GGA-PBEsol gives ZrTi2N3 (P-3m1) a lattice constant a of 3.060 Å, a lattice constant c of 7.492 Å, a density of 6.258 g/cm³ and a mean distance to the nearest neighbour of 2.145 Å.
MACE-MPA-0 (machine-learned potential) predicts that SrAl2TiO6 (R32, no. 155) (under an applied pressure of 6 GPa) has a volume of 10.0 Å³/atom.
r2SCAN+D3(BJ)-ATM gives BiNbC2 (P63mc, no. 186) (under an applied pressure of 0.5 GPa) a hole mass (harmonic mean over directions) of 0.430 m_e.
r²SCAN gives Pb2ZrHfO6 (P4/mmm, no. 123) a volume of 14.1 Å³/atom.